Computed values

| Formula | System | Theory | Remark | Result |
|---|---|---|---|---|
| OH/H-terminated Ge(100)-(2×1) (one of each per dimer, all OH on the same side of the dimer row) | Si atom (in Cl3Si; bonded to 3 Cl, and to O of the surface) of the adsorbed product of the step O-H* + SiCl4 → O-SiCl3* + HCl, coverage 0.78 × 10¹⁴ cm⁻² | HSE06 ΔSCF on r²SCAN+rVV10 geometries | not checked against measurements; the product may have lower forms | shift in Si 2p3/2 core ionisation energy relative to silicon attached to 4 Cl in SiCl4 gas -2.05 eV |
| pristine (0001) facet of β-phase Si3N4 | Si atom (in Cl3Si; bonded to 3 Cl, and to Si of the surface) of the adsorbed product of the step SiCl3* → SiCl2* + Cl* (earlier: Si2Cl6 dissociates at its bond to SiCl3; SiCl3 = trichlorosilyl), coverage 0.67 × 10¹⁴ cm⁻² | HSE06 ΔSCF on r²SCAN+rVV10 geometries | not checked against measurements; the surface is metastable, as it has a lower form; the product may have lower forms | Si 2p3/2 binding energy minus that of Si bonded to 3 Cl and Si in gaseous Si2Cl6 -1.62 eV |